Within r²SCAN+rVV10, monoclinic SrBi2O4 (space group #11) is found to have a volume of 18.0 Å³ per atom.